Compound  System  Method  Remark  Result
O-deficient site (V_O) with added H close to the a-SiO2/a-InGaZnO4 interface  distance from interface 2 into the amorphous InGaZnO4: 3.1 Å  r2SCAN meta-GGA  one site in one model; one charge is only metastable; the glass itself may hold the carrier; the passivant doesn't stay bonded at the defect; an unsure charge correction; its depth differs with its charge; the same calculation in HSE06 missed its lab check  (+3/+2) charge transition level above the VBM of amorphous InGaZnO4 1.77 eV
C_O near the a-Al2O3/a-InGaZnO4 interface  distance from interface 2 into the amorphous InGaZnO4: 0.1 Å  r2SCAN meta-GGA  one site in one model; a metastable level in HSE06; the glass itself may hold the carrier; the same calculation in HSE06 missed its lab check  (+1/0) charge transition level above the VBM of amorphous InGaZnO4 1.32 eV
near-interfacial O_i defect in an a-HfO2/a-InGaZnO4 stack  interface 1, 0.7 Å into a-InGaZnO4, charge +1: bonded to 1 In + 1 O, charge -2: bonded to 1 Ga + 1 In + 1 Zn  HSE06 hybrid DFT  one site in one model; this method missed its lab check  (+1/0) charge transition level above the VBM of amorphous InGaZnO4 1.45 eV; CTL (+1/0) depth below the a-InGaZnO4 CBM 1.17 eV; (+1/0) charge transition level above the VBM of amorphous HfO2 1.19 eV; CTL (+1/0) depth below the a-HfO2 CBM 4.36 eV